compound  method  remark  result
PtS<sub>2</sub>(0001)/RbHoO<sub>2</sub>(0001)  r²SCAN+rVV10  -  work of separation 0.426 J/m²; shortest distance across 3.51 Å; interface dipole 3.48 eV
AuZn(110)/CaO(100)  r²SCAN+rVV10  this method failed a lab check: work of separation  work of separation 0.795 J/m²
P-1 CaGe2O5(100) on R-3c Al2O3(01-12)  r²SCAN+rVV10  -  work of separation 1.32 J/m²; shortest distance across 1.81 Å; interface dipole -0.302 eV
ScS(100)/YZn(110)  r²SCAN+rVV10  -  work of separation 1.33 J/m²; shortest distance across 2.78 Å; contact potential -1.05 eV
Pm-3m ScPt3(111) on Pm-3m NbIr3(111)  r²SCAN+rVV10  -  work of separation 5.41 J/m²; shortest distance across 2.75 Å; contact potential -0.379 eV
RbAu(110)/InP(110)  r²SCAN+rVV10  -  work of separation 0.681 J/m²; shortest distance across 2.80 Å; interface dipole -2.06 eV
Pd(111)/ScAlO<sub>3</sub>(100)  r²SCAN+rVV10  this method failed a lab check: work of separation  work of separation 1.48 J/m²
YbSi<sub>2</sub>(11-20)/Bi<sub>2</sub>Se<sub>3</sub>(0001)  r²SCAN+rVV10  this method failed a lab check: work of separation  work of separation 0.557 J/m²
Fm-3m Pd(100) on C2/m CoGe(001), fit 3  r²SCAN+rVV10  -  work of separation 4.12 J/m²; shortest distance across 2.43 Å; contact potential 0.571 eV
RbCl(100)/ferroelectric orthorhombic ZrO<sub>2</sub>(100)  r²SCAN+rVV10  -  work of separation 0.393 J/m²; shortest distance across 2.71 Å; interface dipole -1.56 eV
BaZrN<sub>2</sub>(001)/AlSb(110)  r²SCAN+rVV10  -  work of separation 0.364 J/m²; shortest distance across 3.53 Å; interface dipole -1.49 eV
CoSn(10-10)/δ-NbN(100)  r²SCAN+rVV10  -  work of separation 2.06 J/m²; shortest distance across 1.87 Å; contact potential 1.22 eV